DFT results

[transition-state theory on r2SCAN+rVV10 (no better than guessing on published processes)] bare Ru(0001) compared with β-Si3N4(0001) terminated by 6.0 OH and 6.0 NH groups per nm², initial uptake of tricarbonyl(trimethylenemethane)ruthenium after the inhibitor butanal (100 Pa; a layer with a one-molecule gap in each cell wherever it stays), precursor gas at 10 Pa (remark: this method missed its lab check on sticking probabilities; first steps on ideal surfaces, not a film's selectivity; the slab has a lower form; this approach missed its lab check on selectivity; uptake on Ru(0001) is rough; uptake on hydroxylated Si3N4 may be too low): lg of the uptake rate on Ru(0001) relative to that on hydroxylated Si3N4, at 150 °C = 14.4, lg of the uptake rate on Ru(0001) relative to that on hydroxylated Si3N4, at 250 °C = 12.9